phonons at Γ and the response to a field (r²SCAN) predicts that CaZn2As2 (P-3m1) (temperature: 600, bands: hse06, carriers: electrons, doping: 19) has a static dielectric constant used in AMSET of 18.9 and an effective polar optical phonon energy of 30 meV. phonons at Γ and the response to a field (r²SCAN+rVV10) gives InSbS (C2/m) a static dielectric constant used in AMSET of 11.1 and an effective polar optical phonon energy of 31 meV. phonons at Γ and the response to a field (r²SCAN) gives PbThTe3 (Fddd) (temperature: 600, bands: hse06, carriers: holes, doping: 19) a static dielectric constant used in AMSET of 23.5 and an effective polar optical phonon energy of 14 meV. phonons at Γ and the response to a field (r²SCAN+rVV10) predicts that ordered Bi2Te2.5S0.5 (R-3m) (temperature: 300, bands: hse06, carriers: electrons, doping: 19) has a static dielectric constant used in AMSET of 69.4 and an effective polar optical phonon energy of 19 meV. phonons at Γ and the response to a field (r²SCAN+rVV10) gives RuSbAs (P2_1/c) (temperature: 600, bands: hse06, carriers: electrons, doping: 19) a static dielectric constant used in AMSET of 33.5 and an effective polar optical phonon energy of 31 meV. phonons at Γ and the response to a field (r²SCAN+rVV10) gives ordered CdSnSb0.5P1.5 (C2) a static dielectric constant used in AMSET of 15.1 and an effective polar optical phonon energy of 33 meV. phonons at Γ and the response to a field (r²SCAN) predicts that Zn2SbAs (Pca21) (temperature: 600, bands: hse06, carriers: holes, doping: 19) has a static dielectric constant used in AMSET of 26.0 and an effective polar optical phonon energy of 18 meV. phonons at Γ and the response to a field (r²SCAN) predicts that copper diphosphide (CuP2) (P2_1/c) (temperature: 600, bands: hse06, carriers: holes, doping: 19) has a static dielectric constant used in AMSET of 14.9 and an effective polar optical phonon energy of 23 meV. phonons at Γ and the response to a field (r²SCAN) predicts that Se2S (P2_1/c) (temperature: 900, bands: hse06, carriers: electrons, doping: 19) has a static dielectric constant used in AMSET of 7.4 and an effective polar optical phonon energy of 4 meV. phonons at Γ and the response to a field (r²SCAN+rVV10) gives CuSbTeSe (Pnma) (temperature: 600, bands: hse06, carriers: electrons, doping: 19) a static dielectric constant used in AMSET of 24.1 and an effective polar optical phonon energy of 14 meV. phonons at Γ and the response to a field (r²SCAN+rVV10) predicts that ZnSb2 (Pna2_1) (temperature: 600, bands: hse06, carriers: electrons, doping: 19) has a static dielectric constant used in AMSET of 13.5 and an effective polar optical phonon energy of 19 meV. phonons at Γ and the response to a field (r²SCAN+rVV10) predicts that YBi3Te6 (R-3m) (temperature: 900, bands: hse06, carriers: holes, doping: 19) has a static dielectric constant used in AMSET of 36.5 and an effective polar optical phonon energy of 15 meV. phonons at Γ and the response to a field (r²SCAN) predicts that 2H-LiTaSe2 (P63/mmc) (temperature: 300, bands: hse06, carriers: holes, doping: 19) has a static dielectric constant used in AMSET of 15.2 and an effective polar optical phonon energy of 44 meV. phonons at Γ and the response to a field (r²SCAN) predicts that MgGa2GeN4 (I-42m) (temperature: 300, bands: hse06, carriers: holes, doping: 19) has a static dielectric constant used in AMSET of 9.3 and an effective polar optical phonon energy of 90 meV. phonons at Γ and the response to a field (r²SCAN) predicts that Cu2ZnIn2S5 (Cm) has a static dielectric constant used in AMSET of 11.2 and an effective polar optical phonon energy of 34 meV. phonons at Γ and the response to a field (r²SCAN+rVV10) predicts that PdAu2SiSe4 (Ibam) (temperature: 900, bands: hse06, carriers: holes, doping: 19) has a static dielectric constant used in AMSET of 9.7 and an effective polar optical phonon energy of 22 meV.